Calculated properties

AlAsS4 in I-4 by PBEsol => calculated lowest direct band-gap energy E_dir 1.724 eV
C6H9N5Pd in P-1, at 4 GPa by rVV10 => calculated lowest direct band-gap energy E_dir 2.696 eV